formula & space group & case & method & change in total relaxation volume on association of the two defects [Å^3] & maximum displacement d$_{max}$ of the host atoms [Å] & Bader charge on Al [e] & minimum Al-Ru distance [Å] & displacement of Al from the ideal lattice site [Å] & Bader charge on Cl [e] \\
\hline
Ru & P6$_3$/mmc & Al-Cl complex (substitutional Al and off-center substitutional Cl on two Ru sites), 96-site supercell, pair separation 3.68 Å, lattice-site separation 4.27 Å, 3 common host neighbors, Cl coordinated by 3 Ru & r2SCAN meta-GGA & 0.2 & 0.08 & 1.99 & 2.67 & 0.01 & -0.46 \\